When one H2O molecule in amorphous SiBCN containing 8 atomic percent hydrogen (modeled as Si28B24N54C8H10) (closest guest–host pair O···B at 1.63 Å, in one cell's bottleneck centred 1.7 Å from the nearest atom of the glass without the guest) is calculated with r2SCAN+rVV10 (remark: the glass is a bond-switching model; for the intact gas, which may also react with the glass; the gas only turns or shifts at the saddle), the length of the hop over the barrier is 0.5 Å, the largest net move of an atom of the glass in the hop over the barrier is 1.4 Å, the barrier of that single hop from its shallower side (at coarser settings) is 0.21 eV and the barrier of that single hop from its deeper side (at coarser settings) is 0.26 eV. We ran r2SCAN+rVV10 on one triplet O2 molecule in hydrogenated a-SiCN containing 39 atom % H (Si36N22C28H54 supercell) (closest guest–host pair O···H at 2.20 Å, in one cell's bottleneck centred 2.04 Å from the nearest atom of the glass without the guest) (remark: the glass is a bond-switching model; the search can miss sites where the gas takes an electron or reacts) and found that its length of the hop over the barrier is 4.8 Å, its largest net move of an atom of the glass in the hop over the barrier is 0.5 Å, its barrier of that single hop from its shallower side (at coarser settings) is 0.37 eV and its barrier of that single hop from its deeper side (at coarser settings) is 0.37 eV. We ran r2SCAN+rVV10 on one He atom in a-AlN (at the bottleneck of one cell, in a ring of 4 Al and 4 N atoms, centered 1.82 Å from the nearest atom of the unperturbed glass, shortest contact He–Al 1.96 Å) (remark: a learned potential made the glass) and found that its length of the hop over the barrier is 5.6 Å, its largest net move of an atom of the glass in the hop over the barrier is 0.1 Å, its barrier of that single hop from its shallower side (at coarser settings) is 1.45 eV and its barrier of that single hop from its deeper side (at coarser settings) is 1.66 eV. When one CH4 molecule in amorphous Si-O-C network in which 9% of the atoms are C and none are H (model stoichiometry Si42C10O64) (at one cell's limiting aperture, a ring window of 10 Si, 1 C and 9 O atoms, centered 2.34 Å from the closest atom of the undeformed glass, nearest contact H–O 2.04 Å) is calculated with r2SCAN+rVV10 (remark: the glass is a bond-switching model), the length of the hop over the barrier is 5.9 Å, the largest net move of an atom of the glass in the hop over the barrier is 0.1 Å, the barrier of that single hop from its shallower side (at coarser settings) is 1.54 eV and the barrier of that single hop from its deeper side (at coarser settings) is 1.56 eV. When one CO2 molecule in BPSG oxide with atomic ratios B/Si = 3/14 and P/Si = 2/14 (simulation cell Si28B6P4O75) (bottleneck of one simulation box, ring composition Si6B2O8, nearest atom of the unperturbed glass 2.46 Å from the center, minimum guest–host separation r(O···O) = 2.51 Å) is calculated with r2SCAN+rVV10 (remark: the glass is a bond-switching model), the length of the hop over the barrier is 2.0 Å, the largest net move of an atom of the glass in the hop over the barrier is 0.6 Å, the barrier of that single hop from its shallower side (at coarser settings) is 0.02 eV and the barrier of that single hop from its deeper side (at coarser settings) is 0.67 eV. We ran r2SCAN+rVV10 on one He atom in a-ZrSiO4 (at one cell's limiting aperture, a ring window of 2 Zr, 4 Si and 6 O atoms, centered 1.8 Å from the closest atom of the undeformed glass, nearest contact He–O 2.10 Å) (remark: a learned potential made the glass) and found that its length of the hop over the barrier is 5.3 Å, its largest net move of an atom of the glass in the hop over the barrier is 0.3 Å, its barrier of that single hop from its shallower side (at coarser settings) is 0.66 eV and its barrier of that single hop from its deeper side (at coarser settings) is 0.86 eV. We ran r2SCAN+rVV10 on one CO2 molecule in a-C:H (36 at.% H, C96H54) (at the diffusion bottleneck of one model cell, within a ring of 17 carbon atoms, centred 1.46 Å from the nearest atom of the undistorted glass, with a closest contact of 1.98 Å between O and H) (remark: the glass is a bond-switching model; for the intact gas, which may also react with the glass) and found that its length of the hop over the barrier is 4.4 Å, its largest net move of an atom of the glass in the hop over the barrier is 1.2 Å, its barrier of that single hop from its shallower side (at coarser settings) is 0.17 eV and its barrier of that single hop from its deeper side (at coarser settings) is 1.57 eV. We ran r2SCAN+rVV10 on one Xe atom in porous low-k organosilicate glass (SiCOH) with two methyl groups per three Si atoms (simulated as Si27C18O45H54) (closest guest–host pair Xe···H at 3.35 Å, in one cell's bottleneck centred 2.98 Å from the nearest atom of the glass without the guest) (remark: the glass is a bond-switching model) and found that its length of the hop over the barrier is 4.6 Å, its largest net move of an atom of the glass in the hop over the barrier is 0.2 Å, its barrier of that single hop from its shallower side (at coarser settings) is 0.07 eV and its barrier of that single hop from its deeper side (at coarser settings) is 0.08 eV. When one Ne atom in densified SiO2 glass (closest guest–host pair Ne···O at 2.31 Å, in one cell's bottleneck, bounded by a ring of 8 Si plus 8 O and centred 2 Å from the nearest atom of the glass without the guest) is calculated with r2SCAN+rVV10 (remark: the glass is a bond-switching model), the length of the hop over the barrier is 3.1 Å, the largest net move of an atom of the glass in the hop over the barrier is 0.2 Å, the barrier of that single hop from its shallower side (at coarser settings) is 0.30 eV and the barrier of that single hop from its deeper side (at coarser settings) is 0.57 eV. When one Ne atom in a-Al2O3 (closest guest–host pair Ne···O at 2.13 Å, in one cell's bottleneck, bounded by a ring of 5 Al plus 5 O and centred 1.81 Å from the nearest atom of the glass without the guest) is calculated with r2SCAN+rVV10 (remark: a learned potential made the glass; bonds of the glass change), the length of the hop over the barrier is 5.3 Å, the largest net move of an atom of the glass in the hop over the barrier is 0.2 Å, the barrier of that single hop from its shallower side (at coarser settings) is 1.99 eV and the barrier of that single hop from its deeper side (at coarser settings) is 2.16 eV. When one Ne atom in amorphous Nb2O5 (at one cell's bottleneck, in a ring of 7 Nb and 7 O atoms, centred 1.89 Å from the nearest atom of the undisturbed glass, closest contact Ne to O 2.26 Å) is calculated with r2SCAN+rVV10 (remark: a learned potential made the glass), the length of the hop over the barrier is 4.4 Å, the largest net move of an atom of the glass in the hop over the barrier is 0.1 Å, the barrier of that single hop from its shallower side (at coarser settings) is 1.12 eV and the barrier of that single hop from its deeper side (at coarser settings) is 1.38 eV. We ran r2SCAN+rVV10 on one H2 molecule in a-Si2N2O (at one cell's limiting aperture, a ring window of 5 Si, 3 N and 2 O atoms, centered 1.5 Å from the closest atom of the undeformed glass, nearest contact H–O 1.89 Å) (remark: a learned potential made the glass) and found that its length of the hop over the barrier is 3.6 Å, its largest net move of an atom of the glass in the hop over the barrier is 0.2 Å, its barrier of that single hop from its shallower side (at coarser settings) is 0.59 eV and its barrier of that single hop from its deeper side (at coarser settings) is 1.32 eV.